Calculated properties

Within ωB97M-V//r2SCAN+rVV10, the reaction Al(CH3)2* + F* + Al(CH3)3(g) → Al(CH3)3* + AlF(CH3)2(g) at the added Al atom (originally bonded to 5 F) on α-AlF3(01-12) with one added AlF3 unit (1.92 nm² cell) (remark: not checked against measurements; a state may be metastable) is found to have a reaction energy of the ligand's uptake of 0.83 eV.
Within HSE06-D3(BJ)//r2SCAN+rVV10, the reaction Hf(hfac)3* + F* + Hhfac(g) → Hf(hfac)4* + HF(g) at a top Hf atom (originally bonded to already come out onto the surface, 6.3 Å from its site, and has 6 F) on F-terminated m-HfO2(-111) (18.3 F nm⁻²) (1.31 nm² supercell with the surface rebuilt) (remark: not checked against measurements; crowded by its periodic images; the surface has many rebuilt forms, and lower ones may exist; the surface is metastable, as it has a lower form) is found to have a reaction energy of the ligand's uptake of 0.32 eV.
Within rev-vdW-DF2//r2SCAN+rVV10, the reaction Al* + CO(g) → Al(CO)* at a top Al atom (originally bonded to 3 F and 3 O) on fluorinated α-Al2O3(0001) with 10.2×10¹⁴ F/cm² (1.37 nm² supercell with the surface rebuilt) (remark: not checked against measurements; the starting site has a lower form; the surface has many rebuilt forms, and lower ones may exist) is found to have a reaction energy of the ligand's uptake of -0.80 eV.
Within RPBE//r2SCAN+rVV10, the reaction Ga(acac)2* + Hacac(g) → Ga(acac)3* + H* (on O) at a top Ga atom (originally bonded to 3 O) on adsorbate-free β-Ga2O3(010) (1.37 nm² surface cell) (remark: not checked against measurements; a state may be metastable; crowded by its periodic images; the surface is metastable, as it has a lower form) is found to have a reaction energy of the ligand's uptake of 0.51 eV.